{"formula": "CoPt4", "sg": "I4/mmm", "case": "-0.8% biaxial strain in the (001) plane", "xc": "MACE-MPA-0 (machine-learned potential)", "volume [Å³ per atom]": 15}
{"formula": "BaTl2O4", "sg": "Cmcm", "case": "+1.5% uniaxial strain along [001]", "xc": "PET-OMAD-S (machine-learned potential)", "volume [Å³ per atom]": 16}